Computed values

## hydroxylated m-ZrO2(-111) slab with 4.5 bridge-bonded OH per nm² of surface, surface Zr atom (bonded to 6 O, and to Cl of the adsorbate; 1.7 Å below the adsorbate-free surface's top heavy atom; one of 2 alike) beside intact adsorbed Si(nPr)Cl3, adsorbed at an areal density of 0.75/nm²
HSE06 ΔSCF on r2SCAN+rVV10 geometries results
remark: its lab check passed, but had no case like this; partly dissociated, with a bond stretched by over 18%; at best metastable, as a reacted form is lower; a bond of the surface opens; less sure for a transition metal in a compound
core-level Zr 3d5/2 binding-energy shift (relative to the substrate's own line): 0.23 eV